Zr5AsSb3 (P63/mcm)
functional: r2SCAN meta-GGA
density of electronic states g(E) within roughly 0.4 eV on either side of the Fermi level: 0.497 states/eV per atom

platinum cadmium phosphide (Pt5CdP) (P4/mmm)
functional: GGA-PBEsol
density of electronic states g(E) within roughly 0.4 eV on either side of the Fermi level: 0.416 states/eV per atom